First-principles data

| crystal | system | method | remark | result |
|---|---|---|---|---|
| substrate-free ZrO2 film with a thickness of 5 cation layers, cut parallel to the (111) plane of the polar Pca21 crystal | polar axis c, at +1.5% biaxial strain, with 1 × (OH⁻ added on the positive face and H⁺ added on the negative face) per 47 Å² cell | r²SCAN+rVV10 | not checked against measurements | γ_surf (mean of both faces, relative to the equally strained crystal and free H2O at 0 K) 1.2 J m-2; energy relative to the bulk monoclinic (P21/c) phase without strain and free H2O at 0 K 417.2 meV per cation; E_bulk(parent crystal, same strain) − E_bulk(monoclinic P21/c, unstrained) 51.1 meV per cation; reaction energy relative to the bare film per pair of charges added to the surfaces, with uptake of H2O (negative if favorable) -2.154 eV |
| phosphorus–lutetium neutral-atom pair in isolation | lowest electronic state found, head-on collision, by centre-of-mass energy | scalar-relativistic LDA | not checked against measurements | r_min at 1 eV 1.738 Å; r_min at 3 eV 1.670 Å; r_min at 10 eV 1.510 Å; r_min at 30 eV 1.288 Å; r_min at 100 eV 1.032 Å; r_min at 300 eV 0.795 Å |
| hydroxylated α-cristobalite SiO2(101) (single silanols, 4.9 OH/nm²) | N atom (in C12H31MoN4; bonded to H, C and Mo; accepting an H bond from O) of the adsorbed product of the step O-H* + Mo(NtBu)2(NMe2)2 → O-Mo(NtBu)(NHtBu)(NMe2)2*, coverage 0.61 per nm² | r²SCAN on r²SCAN+rVV10 geometries | the product may have lower forms | net Bader charge of the nitrogen atom in the ground state -1.22 e; net Bader charge of the core-ionized nitrogen atom, core-hole charge included -1.21 e; change in adsorbate Bader electron population from the ground state to the core-hole state (overestimates electron transfer) 0.11 |
| hydroxylated monoclinic HfO2(-111), with 2.3 terminal OH and 2.3 bridging OH per nm² | surface Hf atom (bonded to 6 O and H; 1.6 Å below the adsorbate-free surface's top heavy atom) beside the adsorbed product of the step O-Hf(NEtMe)3* → O-HfH(NEtMe)2* + MeN=CHMe (earlier: Hf(NEtMe)4 binds at O-H and loses NEtMe as HNEtMe), coverage 0.76 per nm² | HSE06 ΔSCF on r²SCAN+rVV10 geometries | its lab check passed, but had no case like this; the product may have lower forms; less sure for a transition metal in a compound | Hf 4f7/2 BE shift from the substrate signal -0.02 eV |
| amorphous Ga-Zn oxide (Ga:Zn = 1:5) | O atom (bonded to 4 Zn; 3.80 Å from the defect) at interstitial H (charge +1; as a hydroxyl; nearest metals Zn at 2.3 Å, Zn at 2.4 Å, Zn at 2.5 Å, Zn at 2.7 Å and Zn at 2.7 Å) | r2SCAN meta-GGA | such values missed their lab check; a learned potential made the glass; includes a lasting rearrangement of the glass | ¹⁷O NMR quadrupolar coupling parameter C_Q 2.21 MHz; electric field gradient asymmetry parameter 0.61 |
| reaction Ru(tmm)(CO)3* → Ru(tmm)(CO)2* + CO* on Ru(0001) precovered with 7.5 NH per nm² | 1.59 nm² cell, tmm: trimethylenemethane | harmonic transition-state theory on r²SCAN+rVV10//rev-vdW-DF2 | the same calculation in rev-vdW-DF2 missed its lab check on clean surfaces' barriers; the barrier may be too high, as the path starts above the reactants' lowest state; an earlier saddle may be higher; may be too fast, as any rise to the separated fragments isn't counted | log10(k_f/s⁻¹) at 200 °C 6.9; log10(k_f/s⁻¹) at 300 °C 8.1; log10(k_f/s⁻¹) at 400 °C 9.0; decadic logarithm of the reactive sticking coefficient at 300 °C in the absence of blocking by the layer 0.0 |
| amorphous In-Ga oxide (In:Ga = 1:5) | nearest metal to an H on metal at an O vacancy holding one H (charge -1; with two electrons trapped on metals) | r²SCAN ΔSCF | not checked against measurements; a learned potential made the glass; some sites include a lasting rearrangement of the glass; most sites are probably less stable than at charge +1 | Ga 2p XPS BE shift variability between sites where the probed atom is Ga (1 SD, n = 6) 0.19 eV |
| monolayer MoS2 supported by a polar CuInP2Se6 monolayer | 2×2 on 1×1 cells, the polar layer strained to fit, the polar layer's dipole towards MoS2, which lies on its side with the Cu | r²SCAN+rVV10 | not checked against measurements | valence band maximum relative to the vacuum above (at Γ in the supercell's folded zone) -5.638 eV; wavefunction weight on layer 1 from the bottom at the valence band edge E_v 100 %; wavefunction weight on layer 2 from the bottom at the valence band edge E_v 0.00 %; conduction band minimum relative to the vacuum above (at K in the supercell's folded zone) -4.384 eV; layer-resolved CBM weight (layer 1, numbered bottom to top) 0.00 %; layer-resolved CBM weight (layer 2, numbered bottom to top) 100 % |
| SiI2N(C(CH3)(NCH3))(CH3) adsorbed on Ru/Si-terminated CsCl-type RuSi(110) | - | r²SCAN+rVV10//rev-vdW-DF2 | the same calculation in rev-vdW-DF2 missed its lab check | formation energy w.r.t. CH4(g), NH3(g), SiH4(g), HI(g) and H2(g) 0.49 eV |
| gas-phase dissociative ionization e⁻ + Ta(NtBu)F → Ta(NtBu)⁺ + F + 2 e⁻ | - | r²SCAN-D4//ωB97X-D3(BJ) | not checked against measurements; a ground state's spin is unsure | E_th (thermochemical, 0 K) 13.03 eV |
| WSSe/WSe2 heterobilayer with AbA BaB stacking (WSSe on top, S-W-Se from bottom to top) | sites lettered from the bottom, anions in capitals, strained to a common lattice | rev-vdW-DF2 | not checked against measurements | VB edge position relative to E_vac on the upper side -4.654 eV; conduction-band minimum (CBM) measured from the upper-surface vacuum level -3.685 eV |
| 0.25 ML O(fcc)/Ir(111)-(2×2) | surface Ir atom (bonded to O and 9 Ir, and to In of the adsorbate; 1.2 Å below the adsorbate-free surface's top heavy atom; one of 3 alike) beside intact adsorbed InMe3, coverage 0.98 per nm² | r²SCAN ΔSCF on r²SCAN+rVV10 geometries | its lab check passed, but had no case like this; at best metastable, as a reacted form is lower | Ir 4f7/2 binding energy (referenced to the Fermi level, calibrated to one measured line) 60.69 eV; Ir 4f7/2 BE shift from the substrate signal -0.12 eV; initial-state component of the Ir 4f7/2 binding energy shift with respect to the substrate line -0.14 eV; final-state contribution to the Ir 4f7/2 core-level shift relative to the substrate peak 0.02 eV |